[RPBE] CoSi2 (Fm-3m), off-center Hf on Co's site (remark: not checked against measurements): ΔE_f relative to the most stable Hf site (Co-rich limit set by E_f = 0 for a native defect) = 1.95 eV, ΔE_f relative to the most stable Hf site (Si-rich limit set by E_f = 0 for a native defect) = 0.91 eV, ΔE_f relative to the most stable Hf site (midpoint chemical potentials) = 1.36 eV
[RPBE] NiAl (Pm-3m, no. 221), Hf replacing Al (remark: not checked against measurements): ΔE_f relative to the most stable Hf site (Ni-rich limit set by E_f = 0 for a native defect) = 0.00 eV, ΔE_f relative to the most stable Hf site (Al-rich limit set by E_f = 0 for a native defect) = 0.00 eV, ΔE_f relative to the most stable Hf site (midpoint chemical potentials) = 0.00 eV
[RPBE] Al3Sc (Pm-3m), Hf on Sc's site (remark: not checked against measurements): ΔE_f relative to the most stable Hf site (Al-rich limit set by E_f = 0 for a native defect) = 0.00 eV, ΔE_f relative to the most stable Hf site (Sc-rich limit set by E_f = 0 for a native defect) = 0.00 eV, ΔE_f relative to the most stable Hf site (midpoint chemical potentials) = 0.00 eV